Calculated properties

[PBEsol] SnGeSi₁₀ [Pm]: bulk modulus B = 85 GPa
[PBE+D3(BJ)] InAl4GaN6 [Cm] (remark: doubtful): hole eff. mass (directional harmonic avg.) = 1.289 m_0
[LDA] Ga₃Al₂Sb₅ [R3m] (remark: doubtful: the gap is so narrow that the bands may be crossed or inverted): calculated bandgap = 0.03 eV [experimental value: Al0.4Ga0.6Sb (alloy, F-43m): band gap = 1.16 eV (300 K, cast ingot, p-type 8.6e17 to 2.8e18 cm-3, optical)]
[PBEsol] SnGeO4 [Cmmm]: Voigt–Reuss–Hill shear modulus = 94.04 GPa, Young's modulus (Voigt–Reuss–Hill average) = 241.1 GPa
[LDA] Al₅BN₄P₂ [P3m1], neutral Al_P center (3-fold site), 36-atom cell, from the pure elements: E_f = 2.47 eV
[PBE] AlAg₃ [Pm-3m]: volume = 17.1 A^3/atom
[r2SCAN+rVV10] PtNi₃Ge₂Si₂ [Pm], Cu_Ni center (site 6 of 6), 16.7% Cu: density of states N(E) averaged over approximately EF ± 0.4 eV = 0.310 states/eV per atom
[HSE03] willemite-II silicon nitride [I-43d]: calculated width of the largest electronic gap close to EF = 5.194 eV, calculated energy separation between the highest filled and lowest empty states = 5.194 eV [experimental value: Si3N4 (amorphous): band gap = 5.0 eV (approximate value)]
[PBEsol] Ca₃SiO [Imma], N_O center, 12.5% N: unit-cell edge length a = 6.593 Å, lattice constant b = 9.327 Å, length of lattice vector c = 6.600 Å, mean distance between the dopant and its 6 nearest neighbours = 2.310 Å, ΔV/V (per-atom volumes) = 0.553 %
[PET-OMat-S (machine-learned potential)] TiTaSi4 [F222], neutral Si vacancy (14-fold site), 36-atom cell, from the pure elements: E_f = 1.93 eV
[LDA] CoNi₃Si₂(010) [P2₁/m], 7.3 Å film: work function φ = 5.25 eV
[SCAN] ZrHf3O8 [Pmmm], neutral Zr-on-Hf antisite (site 3 of 3), 24-atom cell, from the pure elements (remark: doubtful: it includes the strain energy of another functional's geometry): E_f = 0.32 eV
[PBEsol] Sn3SiGe4 [P-43m]: density of states N(E) averaged over approximately EF ± 0.4 eV = 0.059 states/eV per atom
[LDA] Co2Pd [P-3m1], (11-20) surface, 3.8 Å film: E_surf = 2.55 J m⁻²
[PW91] InGaAlN₃ [P3m1], Ge_Ga center (site 2 of 2), 25% Ge: calculated energy separation between the highest filled and lowest empty states = 0.000 eV
[HSE06@PBE] ferroelectric orthorhombic zirconium dioxide(100), 5.3 Å film (remark: doubtful: the cells may differ in a second way, such as a distortion that only some of them made, so their differences needn't come from the stated change): electron affinity (EA) = 2.88 eV [experimental value: ZrO2 (phase not stated): electron affinity = 2.4 eV]